Computed values

When Mg0.5Zn0.5O (alloy) is measured, the band gap is 4.5 eV (film, metastable solid solution). According to GGA-PBE, hexagonal ordered Mg0.5Zn0.5O (P-6m2) has a calculated band gap of 1.2 eV.
At the GGA-PBEsol level, a free-standing 2D crystal of MoZrS4 (same cell size and shape as MoReS4) shows a work function of 5.9 eV.
At the GGA-PBE level, rhombohedral NiPd (R-3m) shows a density of states within about 0.2 eV of the Fermi level of 1.625 states/eV per atom, a mean Fermi velocity of 2.815 10⁵ m/s, a spin polarisation near the Fermi level of -78.22 % and a largest spin moment on one atom of 0.827 μB.
According to PBE+D3(BJ), MoSnSe4 (P-6m2) has a volume of 22 Å³ per atom.
At the PET-OMat-S (machine-learned potential) level, CsB2C6 (Amm2) (+1.6% uniaxial strain along [010]) shows a volume of 16 Å³ per atom.
At the PET-OMat-S (machine-learned potential) level, trigonal HfWN2 (P3m1) shows a bulk modulus of 207 GPa.
At the PW91 level, trigonal WTaS4 (P-3m1) (remark: doubtful) shows a density of states within about 0.4 eV of the Fermi level of 0.327 states/eV per atom.
According to PBE+D4, RbP2BiSe6 (P21) has a formation energy of -0.4 eV per atom.
At the PET-OMat-S (machine-learned potential) level, orthorhombic Pd3Ni3In2Sb2 (Pmm2) shows a shear modulus (Hill average) of 27.53 GPa, a Young's modulus (Hill average) of 76.50 GPa, a Poisson's ratio (Hill average) of 0.389, a longitudinal speed of sound in a polycrystal of 4.098 km/s, a transverse speed of sound in a polycrystal of 1.744 km/s and an elastic Debye temperature of 224.9 K.
According to AM05, monoclinic CaMnSSe (Cm) (uniaxial [100] strain of +0.8%) has a magnetic moment of 0.0 μB per atom.
At the PET-OMat-S (machine-learned potential) level, monoclinic TiNbGe2Si2 (C2) shows a bulk modulus of 139 GPa.
At the GGA-PBEsol level, tetragonal ordered Ba0.5Sr0.5TiO3 (P4/mmm) (uniaxial [001] strain of -0.5%) shows a lattice constant a of 3.942 Å, a lattice constant c of 7.829 Å, a density of 5.688 g/cm³, a mean distance to the nearest neighbour of 2.116 Å, a shortest distance from Sr to its first shell of neighbours of 2.732 Å and a longest distance from Sr to its first shell of neighbours of 2.787 Å.